{"compound": "ThAl2", "space_group": "P6/mmm", "method": "r2SCAN, from the optical spectrum", "plasma frequency of the conduction electrons [eV]": 2.27}
{"compound": "AgIn3Sb2Te2", "space_group": "P-4m2", "method": "r2SCAN+rVV10", "phonon MFP at 50% of cumulative κL at room temperature from the Boltzmann transport equation with r2SCAN [nm]": 37.8, "four-phonon scattering fraction for heat-carrying modes at room temperature from the Boltzmann transport equation with r2SCAN [%]": 29.9}
{"compound": "Y2Ga3Ge", "space_group": "Pmm2", "method": "r²SCAN", "volume per atom [Å3/atom]": 20.6}
{"compound": "TaCoSi", "space_group": "Pnma", "method": "r²SCAN", "modulus of rigidity [GPa]": 150, "tensile modulus [GPa]": 377}
{"compound": "Ni7Al", "space_group": "Fm-3m", "method": "Meep, on r2SCAN", "dense-line contrast of the mask [%]": 93.8, "mask-induced best-focus difference between two pitches [nm]": 10.2}
{"compound": "BaCrTeO6", "space_group": "C2", "method": "r²SCAN", "E_f [eV per atom]": -2.05}
{"compound": "Sb2Se2S", "space_group": "R-3m", "system": "element: Sb", "method": "r2SCAN+rVV10, harmonic", "min ω_opt(Γ) (r2SCAN, < 0 if imaginary) [cm-1]": 48, "frequency of the top phonon branch at Γ at the r2SCAN level, ignoring LO-TO splitting [cm-1]": 225, "min. cell-doubling phonon freq. (r2SCAN, imaginary as negative) [cm-1]": 18, "r2SCAN most negative phonon frequency (0 if no imaginary modes) [cm-1]": 0, "upper limit of the r2SCAN phonon spectrum [cm-1]": 252, "first moment of the normalized r2SCAN phonon density of states [cm-1]": 117}
{"compound": "Na2PdO2", "space_group": "Immm", "method": "HSE", "calculated band-gap energy [eV]": 3.11}